DFT results

Within r2SCAN meta-GGA, the strontium calcium bismuth nitride SrCa2BiN3 (P4mm) is found to have a maximum local magnetic moment of 0.26 μB, a net magnetization of 0.00 T, a Fermi-level spin polarization magnitude of 0.00 % and a magnetic energy difference ΔE = E_other − EFM (lowest-energy other order) of -14 meV per magnetic atom.

Within r2SCAN meta-GGA, the calcium zirconium oxide CaZrO (R3m) (remark: the magnetic order is undecided) is found to have a maximum local magnetic moment of 0.28 μB, a net magnetization of 0.02 T, a Fermi-level spin polarization magnitude of 66 % and a magnetic energy difference ΔE = E_other − EFM (lowest-energy other order) of 0.0 meV per magnetic atom.

Within r2SCAN+U+rVV10, the bismuth cobalt gallium oxide BiCo2GaO5 (P-1) is found to have a maximum local magnetic moment of 2.57 μB, a net magnetization of 0.00 T and a magnetic energy difference ΔE = E_other − EFM (lowest-energy other order) of -46 meV per magnetic atom.

Within r2SCAN+U+rVV10, NiO5Sb2Zn (P2_1/c) is found to have a maximum local magnetic moment of 1.66 μB, a net magnetization of 0.00 T and a magnetic energy difference ΔE = E_other − EFM (lowest-energy other order) of -1 meV per magnetic atom.